First-principles data

Q: What does r2SCAN meta-GGA give for low-density a-InGaZnO4 (5.53 g/cm³) with interstitial H (N = 168 atoms, sample 2) (remark: a learned potential made the glass; not checked against measurements; the RPA puts such levels lower in energy)?
A: The level depth EC − ε(+1/-1) with each charge at its own most stable site (charge -1 limited to the hydride form) is -1.03 eV.